Compound	Symmetry	Case	Functional	Result
LaNiSi2	Cmcm	-	DFT-PBEsol	rigidity modulus 73 GPa; elastic modulus 181 GPa
Ag3InGa2Se6	I-4	-	DD-r²SCANH with spin-orbit coupling	difference between the lowest direct and fundamental band gaps (E_dir − E_g) in DD-r2SCANH 0.00 eV
In2GeTe	I-42d	-	DFT-HSE06	minimum vertical separation between the two lowest conduction bands near the CBM (HSE06, up to 5 eV) 1.31 eV
pseudobrookite ferric titanate	-	-	DFT-r2SCAN	phonon mean free path at which the normalized cumulative κ_L reaches 0.5 (BTE with r2SCAN, T = 300 K) 72.0 nm; 4ph scattering rate Γ_4ph normalised by the total rate for heat-carrying modes at 300 K (BTE with r2SCAN force constants) 9.3 %
CrPd2Se4	C2/m	gap: HSE06, wavelength: 365, period: 100, width: 30, height: 150	Meep, on r²SCAN	wire-grid polarizer extinction ratio at 365 nm 20.1 dB; wire-grid transmission for the passed polarisation at 365 nm 64 %
Ba2ErO11V3	P21/c	-	r²SCAN+U	rigidity modulus 30 GPa; elastic modulus 79 GPa
Hf4NbGe4	Pnma	-	DFT-r2SCAN	rigidity modulus 85 GPa; elastic modulus 215 GPa
(10-1)-oriented pseudowollastonite-type strontium metasilicate surface	-	-	r²SCAN+rVV10	specific surface energy 0.86 J/m^2